cadmium thiogallate (CdGa₂S₄), (1 0 3) surface by r2SCAN+rVV10 => specific surface energy 0.8 J m⁻²
(1 0 0)-oriented tetragonal ZnSnBi₂ surface [I4̄2d, tetragonal] by r2SCAN+rVV10 => specific surface energy 0.6 J m⁻²
(1 0 2)-oriented tetragonal Hg₂GeTe₄ surface [I4̄2m, tetragonal] by r2SCAN+rVV10 => specific surface energy 0.4 J m⁻²
(101̄0)-oriented trigonal Ra₅Nb₄O₁₅ surface [P3̄m1, trigonal] by r2SCAN meta-GGA => specific surface energy 0.8 J m⁻²
(0 0 1)-oriented monoclinic Zr₄Cu₂In₅ surface [P2/m, monoclinic] by r2SCAN meta-GGA => specific surface energy 1.3 J m⁻²
(2 1 0)-oriented cubic ZnMn₂Se₄ surface [Fd3̄m, cubic] by r2SCAN meta-GGA => specific surface energy 0.5 J m⁻²
Ti7Ta8SnC16 [P-1], (001) surface by r2SCAN meta-GGA => specific surface energy 1.9 J m⁻²
(1 0 4̄)-oriented monoclinic As₄Se₄ surface [P2₁/c, monoclinic] by r2SCAN+rVV10 => specific surface energy 0.2 J m⁻²
(1 1 0)-oriented tetragonal Fe₅AlSi₄ surface [P4/mmm, tetragonal], spin polarisation off by GGA-PBEsol => specific surface energy 2.3 J m⁻²
(1 0 0)-oriented half-Heusler MgCuSb surface by r2SCAN meta-GGA => specific surface energy 0.9 J m⁻²
(1 3 1)-oriented orthorhombic SrZnGe₂ surface [Cmcm, orthorhombic] by r2SCAN meta-GGA => specific surface energy 0.7 J m⁻²
(0001)-oriented trigonal Ba₄Ni₂Zn surface [P3̄m1, trigonal], spin polarisation off by GGA-PBEsol => specific surface energy 0.3 J m⁻²
(1 0 1)-oriented tetragonal Rb₈Na₁₅AgSb₈Se₃₂ surface [I4̄, tetragonal] by r2SCAN meta-GGA => specific surface energy 0.3 J m⁻²
Zn3O(SO4)2 [P21/m], (101) surface by r2SCAN meta-GGA => specific surface energy 0.5 J m⁻²
(101̄2)-oriented hexagonal Zr₅Sb₃N surface [P6₃/mcm, hexagonal] by r2SCAN meta-GGA => specific surface energy 1.2 J m⁻²
(0001)-oriented trigonal YGaI surface [P3̄m1, trigonal] by r2SCAN+rVV10 => specific surface energy 0.1 J m⁻²
(1 1 0)-oriented monoclinic Co₄Al₁₃ surface [C2/m, monoclinic], spin polarisation off by r2SCAN meta-GGA => specific surface energy 1.5 J m⁻²
Mg2TeSe [R3m], (01-18) surface by r2SCAN meta-GGA => specific surface energy 0.4 J m⁻²
(1 0 1̄)-oriented monoclinic Nb₂Ir₂GeSi surface [P2₁/c, monoclinic] by r2SCAN meta-GGA => specific surface energy 2.2 J m⁻²
(1 0 0)-oriented MgAl₂O₄ spinel surface, another termination by r2SCAN meta-GGA (remark: may be polar) => specific surface energy 2.5 J m⁻² [experiment: MgAl2O4 (spinel, Fd-3m): mean surface energy = 1.8 J/m² (surface enthalpy, derived indirectly, oxide melt solution calorimetry)]
V2AlN [P63/mmc], (10-10) surface by r2SCAN+rVV10 => specific surface energy 2.1 J m⁻²
(112̄2)-oriented β-Nb₂C surface [P3̄1m, trigonal] by r2SCAN meta-GGA => specific surface energy 2.9 J m⁻²
(1 0 4̄)-oriented triclinic Mg₂Zr₅O₁₂ surface [P1̄, triclinic] by r2SCAN meta-GGA => specific surface energy 1.1 J m⁻²
(21̄1̄3)-oriented rhombohedral LiMo₆S₈ surface [R3̄, rhombohedral] by r2SCAN meta-GGA (remark: perhaps lowered by a distortion) => specific surface energy 0.6 J m⁻²
(1 0 0)-oriented cubic La₃ZrO surface [Pm3̄m, cubic] by GGA-PBEsol => specific surface energy 1.0 J m⁻²
(1 1 3)-oriented tetragonal Ti₄NiAl₁₁ surface [P4mm, tetragonal] by r2SCAN meta-GGA => specific surface energy 1.6 J m⁻²
(1 1 0)-oriented tetragonal Sr₂PtTiO₆ surface [I4/m, tetragonal] by r2SCAN meta-GGA (remark: may be polar) => specific surface energy 1.4 J m⁻²
(3 1 0)-oriented tetragonal TiVC surface [I4̄2d, tetragonal] by GGA-PBEsol => specific surface energy 2.8 J m⁻²
(112̄0)-oriented rhombohedral Bi₃InO₆ surface [R3̄, rhombohedral] by r2SCAN meta-GGA => specific surface energy 0.3 J m⁻²
(0 0 1)-oriented orthorhombic CuGa surface [Pnma, orthorhombic] by RPBE => specific surface energy 0.6 J m⁻²
(1 0 0)-oriented orthorhombic K₂SnBi surface [Pbcm, orthorhombic] by r2SCAN+rVV10 => specific surface energy 0.4 J m⁻²
(2 2 1̄)-oriented monoclinic Hg₃TeSe₂ surface [Cc, monoclinic] by r2SCAN meta-GGA => specific surface energy 0.2 J m⁻²